Simulation summary

When Ba₃P₄Y₂ (R3, rhombohedral) is calculated with r2SCAN, the net magnetic moment is 0.00 μB per atom.